amorphous indium-zinc oxide (1:2 In:Zn), O atom (neighbours Zn at 2.04 Å (which has 4 O), In at 2.06 Å (4 O), In at 2.13 Å (4 O); 1.87 Å from the defect) at an O vacancy (charge +2; the missing O was bonded to 4 In; nearest metals In at 2.1 Å, In at 2.2 Å, In at 2.4 Å, In at 2.8 Å and Zn at 3.0 Å) by r2SCAN meta-GGA (remark: not checked against measurements; a learned potential made the glass; includes a lasting rearrangement of the glass; without the cell's charged background, about 0.2 eV higher per unit of positive charge; with the core hole its sign may differ) => initial-state O 1s core-level binding energy shift relative to the O average in the defect-free film 0.55 eV, defect-induced initial-state shift in the O 1s binding energy of the same atom 0.70 eV
otherwise H-covered Ge(001)-2×1, reaction SiH2* → Si* + H2(g) (elimination from an adsorbed fragment; the group's H leaves with one of its own H atoms) bridging neighbouring atoms of two dimers in one row (Ge and Ge), 2.56 nm² cell by transition-state theory on RPBE//r2SCAN+rVV10 (remark: not checked against measurements) => log10 of k in 1/s for the activated step at a temperature of 300 °C -2.1, log10 of k in 1/s for the activated step at a temperature of 400 °C 0.2, log10 of k in 1/s for the activated step at a temperature of 500 °C 2.0
gas-phase reaction AuBr → Au + Br by a collision-limit estimate on ωB97M-V//PBE0-D3(BJ) (remark: not checked against measurements) => log10 of the upper limit to the high-pressure-limit rate constant (s⁻¹) at 200 °C -12.8, log10 of the upper limit to the high-pressure-limit rate constant (s⁻¹) at 300 °C -8.1, log10 of the upper limit to the high-pressure-limit rate constant (s⁻¹) at 400 °C -4.7
initially bare α-Al2O3(0001), after replacing 2.9 O per nm² by 2 Br each, reaction O(surface) + 2 HBr(g) → 2 Br(surface) + H2O(g), 1.37 nm² cell by RPBE//r2SCAN+rVV10 (remark: not checked against measurements; a rebuilt layer, which a real surface needn't reach) => mean ΔE<sub>rxn</sub> from zero up to this coverage -1.54 eV, mean reaction energy between 0.7 nm⁻² and this coverage -1.41 eV